Simulation summary

1. breaking of the Al-O bond in a cluster model of Al₂O₃, Al(OH)F(H₂O)-OAl(OH)₂(H₂O), by aqueous H₂O₂ along a pathway that preserves the latter's O-O bond, extra explicit waters: 3, etchant: 1 M, path: new group binds to the metal first: LC-ωPBE-D3(BJ)/SMD//B3LYP-D4 (remark: this method missed its lab check; includes the metal's uptake of water; the metal may hold too few waters; forms with a further bridge, which can be much lower, were left out) free energy of the pre-reaction complex with respect to the isolated reactants at 25 °C -22.4 kJ/mol
2. the aqueous cleavage of the Si-Si bond of SiH3-SiH3 (a cluster model of silicon) by water, 2 further explicit waters, in pure water, direct path with no adduct: r²SCAN-D4/SMD//B3LYP-D4 (remark: this method missed its lab check) free energy of the pre-reaction complex with respect to the isolated reactants at 25 °C 21.9 kJ/mol, Gibbs energy of the transition state relative to the separated reactants (Si-O forming, Si-Si breaking and H transfer, 25 °C) 138.5 kJ/mol, relative Gibbs energy of the post-reaction complex (25 °C, separated reactants as zero) -51.0 kJ/mol
3. the aqueous cleavage of the Ge-Si bond of GeH2(SiH3)-SiH3 (a cluster model of SiGe) by HF2⁻, no further explicit waters, etchant at 1 mol/L, direct path with no adduct: ωB97M-V/SMD//B3LYP-D4 (remark: this method missed its lab check; with so few waters the separated reactants lie too high, so the etchant seems too reactive) free energy of the pre-reaction complex with respect to the isolated reactants at 25 °C 24.2 kJ/mol, Gibbs energy of the transition state relative to the separated reactants (2 Ge-F bonds form, Ge-Si breaks and H transfer, 25 °C) 139.0 kJ/mol, relative Gibbs energy of the post-reaction complex (25 °C, separated reactants as zero) 14.8 kJ/mol
4. aqueous cleavage of the Si-O bond of Si(OH)3-OH by water (helped by F⁻), microsolvated by 3 extra waters, 1 mol/L etchant, associative route: ωB97M-V/C-PCM//B3LYP-D4 (remark: this method missed its lab check) free energy of the pre-reaction complex with respect to the isolated reactants at 25 °C 0.1 kJ/mol, free energy of activation from the separated reactants to the first transition state at 25 °C (Si–O bond formation with 2 hydrogen transfers) 81.1 kJ/mol, relative free energy ΔG of the adduct IM1 at 25 °C (separated reactants taken as zero) 55.5 kJ/mol, Gibbs free energy of TS2 (2 H transfers) relative to the separated reactants at 25 °C 71.2 kJ/mol, free energy of intermediate 2 (an adduct) with respect to the isolated reactants at 25 °C 55.5 kJ/mol, relative Gibbs energy of TS3 (Si-O scission, 25 °C, separated reactants = 0) 58.7 kJ/mol